Calculations on an ordered monolayer of the alkyne C20H38 (R-C≡CH → RCC* + ½ H2, R = octadecyl) on bare Ta(110) with rev-vdW-DF2 (remark: this kind of calculation missed its lab check) yield a most favourable monolayer density in terms of energy per molecule (of 3.72, 4.35 and 5.21) of 3.72 molecules/nm².
With r²SCAN+rVV10 on rev-vdW-DF2 geometries, we obtain for an ordered monolayer of the carboxylic acid C12H22O2 (R-COOH → RCOO* + H*, R = undec-10-enyl, H* on a surface anion) on unfunctionalized GaN(101̄0) (remark: this kind of calculation missed its lab check) a most favourable monolayer density in terms of energy per molecule (of 2.43, 3.04 and 4.06) of 3.04 molecules/nm².
Calculations on an ordered monolayer of the carboxylic acid C12H25NO2 (R-COOH → RCOO* + ½ H2, R = 11-aminoundecyl) on bare TiN(100) with optB88-vdW on rev-vdW-DF2 geometries (remark: this kind of calculation missed its lab check) yield a most favourable monolayer density in terms of energy per molecule (of 3.2, 3.74 and 4.48) of 4.48 molecules/nm².
Calculations on an ordered monolayer of the alkyne C6H10 (C-H* + R-C≡CH → C-CH=CHR*, R = butyl) on H-terminated diamond(111), with one H on each top C atom with BEEF-vdW on rev-vdW-DF2 geometries (remark: this kind of calculation missed its lab check) yield a most favourable monolayer density in terms of energy per molecule (of 3.65, 4.56 and 5.21) of 4.56 molecules/nm².
Calculations on an ordered monolayer of the thiol C6H6S (R-SH → RS* + ½ H2, R = phenyl) on unfunctionalized NiAl(110) with r²SCAN+rVV10 on rev-vdW-DF2 geometries (remark: this kind of calculation missed its lab check) yield a surface coverage giving the lowest energy per molecule, out of 3.46 and 4.33 of 4.33 molecules/nm².
Calculations on an ordered monolayer of the thiol C18H38S (R-SH → RS* + H*, R = octadecyl, H* on a surface anion) on bare β-Ga₂O₃(010) with BEEF-vdW on rev-vdW-DF2 geometries (remark: this kind of calculation missed its lab check; at one density or more, includes a rearrangement of the surface) yield a most favourable monolayer density in terms of energy per molecule (of 1.46, 2.91 and 4.37) of 1.46 molecules/nm².
With rev-vdW-DF2, we obtain for an ordered monolayer of the thiol C10H5F17S (R-SH → RS* + ½ H2, R = 1H,1H,2H,2H-perfluorodecyl) on bare Re(0001) surface (remark: this kind of calculation missed its lab check) a most favourable monolayer density in terms of energy per molecule (of 2.54, 3.05 and 3.81) of 3.05 molecules/nm².
With BEEF-vdW on rev-vdW-DF2 geometries, we obtain for an ordered monolayer of the silanetriol C8H20O3Si (O-H* + R-Si(OH)3 → O-Si(OH)2R* + H2O, R = octyl) on hydroxyl-terminated monoclinic HfO₂(1̄11) (2.3 terminal + 2.3 bridging OH per nm²) (remark: this kind of calculation missed its lab check; the silanes aren't cross-linked; at one density or more, protons moved, so the layer isn't quite the equation's product; at one density or more, includes a rearrangement of the surface) a surface coverage giving the lowest energy per molecule, out of 2.29 and 4.58 of 2.29 molecules/nm².
With optB88-vdW on rev-vdW-DF2 geometries, we obtain for an ordered monolayer of the carboxylic acid C13H26O2 (R-COOH → RCOO* + H*, R = dodecyl, H* on a surface anion) on bare wurtzite ZnO(10-10) (remark: this kind of calculation missed its lab check) a most favourable monolayer density in terms of energy per molecule (of 2.98, 3.98 and 4.47) of 2.98 molecules/nm².
With optB88-vdW on rev-vdW-DF2 geometries, we obtain for an ordered monolayer of the carboxylic acid C5H10O2 (R-COOH → RCOO* + ½ H2, R = butyl) on unfunctionalized ZrN(100) (remark: this kind of calculation missed its lab check) a most favourable monolayer density in terms of energy per molecule (of 3.18, 3.82 and 4.77) of 3.18 molecules/nm².
Calculations on an ordered monolayer of the silanetriol C6H7F9O3Si (O-H* + R-Si(OH)3 → O-Si(OH)2R* + H2O, R = 1H,1H,2H,2H-perfluorohexyl) on OH-terminated α-Al₂O₃(0001) with a bridging OH density of 15.3 nm⁻² with rev-vdW-DF2 (remark: this kind of calculation missed its lab check; the silanes aren't cross-linked) yield a surface coverage giving the lowest energy per molecule, out of 2.56 and 3.41 of 3.41 molecules/nm².
With r²SCAN+rVV10 on rev-vdW-DF2 geometries, we obtain for an ordered monolayer of the phosphonic acid C12H27O3P (R-PO(OH)2 → RPO3H* + ½ H2, R = dodecyl) on bare Pt(111) surface (remark: this kind of calculation missed its lab check; at one density or more, includes a rearrangement of the surface) a most favourable monolayer density in terms of energy per molecule (of 3.75, 4.28 and 5) of 3.75 molecules/nm².
Calculations on an ordered monolayer of the alkyne C20H38 (R-C≡CH → RCC* + ½ H2, R = octadecyl) on bare RuAl(110) with BEEF-vdW on rev-vdW-DF2 geometries (remark: this kind of calculation missed its lab check; r2SCAN+rVV10's magnetism here may be an artefact) yield a most favourable monolayer density in terms of energy per molecule (of 3.19, 3.99 and 5.32) of 3.99 molecules/nm².
With r²SCAN+rVV10 on rev-vdW-DF2 geometries, we obtain for an ordered monolayer of the alkyne C20H38 (Ge-H* + R-C≡CH → Ge-CH=CHR*, R = octadecyl) on H-capped Ge(111) (every first-layer Ge bearing a single H) (remark: this kind of calculation missed its lab check) a surface coverage giving the lowest energy per molecule, out of 3.61 and 4.81 of 4.81 molecules/nm².
Calculations on an ordered monolayer of the thiol C6HF5S (R-SH → RS* + H*, R = pentafluorophenyl, H* on a surface anion) on unfunctionalized AlN(101̄0) with optB88-vdW on rev-vdW-DF2 geometries (remark: this kind of calculation missed its lab check) yield a most favourable monolayer density in terms of energy per molecule (of 2.59, 3.24 and 4.32) of 3.24 molecules/nm².
With rev-vdW-DF2, we obtain for an ordered monolayer of the phosphonic acid C8H19O3P (R-PO(OH)2 → RPO3H* + H*, R = octyl, H* on a surface anion) on bare rutile GeO₂(110) (remark: this kind of calculation missed its lab check; sensitive to the slab's thickness; at one density or more, not every molecule is bonded to the surface; at one density or more, a proton has passed between the heads, so the equation gives their average form) a most favourable monolayer density in terms of energy per molecule (of 2.8, 3.74 and 4.2) of 2.80 molecules/nm².
Calculations on an ordered monolayer of the aminosilane C10H17NSi (O-H* + R-SiMe2(NMe2) → O-SiMe2R* + HNMe2, R = phenyl) on Si(111), with one OH on each top Si atom with r²SCAN+rVV10 on rev-vdW-DF2 geometries (remark: this kind of calculation missed its lab check; at one density or more, includes a rearrangement of the surface) yield a most favourable monolayer density in terms of energy per molecule (of 2.23, 2.61 and 3.13) of 2.23 molecules/nm².
Calculations on an ordered monolayer of the carboxylic acid C13H26O2 (R-COOH → RCOO* + H*, R = dodecyl, H* on a surface anion) on clean monoclinic ZrO₂(001) with rev-vdW-DF2 (remark: this kind of calculation missed its lab check; at one density or more, includes a rearrangement of the surface) yield a surface coverage giving the lowest energy per molecule, out of 2.48 and 3.73 of 2.48 molecules/nm².
With rev-vdW-DF2, we obtain for an ordered monolayer of the amine C8H19N (R-NH2 → RNH2*, R = octyl) on bare RuO2(110) (remark: this kind of calculation missed its lab check; r2SCAN+rVV10's magnetism here may be an artefact; at one density or more, without spin, though the layer may be magnetic) a most favourable monolayer density in terms of energy per molecule (of 2.55, 3.4 and 5.1) of 2.55 molecules/nm².